Simulation summary

## K2HfTeO6 (space group Fm-3m)
hybrid DFT (HSE06) results
theoretical minimum vertical band gap: 4.302 eV

## In4AlP4Sb (space group Imm2), +1.5% strain along the [010] axis, no transverse cell relaxation
hybrid DFT (HSE06) results
theoretical minimum vertical band gap: 0.929 eV
strain-induced change in total energy: 2.182 meV/atom
uniaxial tensile stress (negative in compression): 1.760 GPa

## Ca2LaAgF8 (space group I4/mmm)
hybrid DFT (HSE06) results
theoretical minimum vertical band gap: 5.651 eV

## Sr6SSe3Te2 (space group C2/m), on the lattice of Ba6SSe3Te2
MS-PBEl results
theoretical minimum vertical band gap: 2.773 eV

## Cs3NaMoWO8 (space group P3m1)
DFT-PBEsol results
theoretical minimum vertical band gap: 4.694 eV

## Sc2InAl2N5 (space group R-3m), under 12 GPa
DFT (r2SCAN) results
theoretical minimum vertical band gap: 2.084 eV

## GaAlBAs3 (space group P3m1)
DFT (r2SCAN) results
theoretical minimum vertical band gap: 0.523 eV

## AgTl3P2Se2 (space group P-4m2), at the lattice parameters of AgIn3P2Se2
hybrid DFT (HSE06) results
remark: doubtful: the run may have ended in a false, metastable or unconverged electronic or spin state
theoretical minimum vertical band gap: 0.161 eV